DFT results

AuCl3 in P21/c, -1.5% uniaxial strain along [100], other dimensions held by rev-vdW-DF2 -> strain energy 0.449 meV per atom, applied uniaxial stress (σ > 0 for tension) -0.330 GPa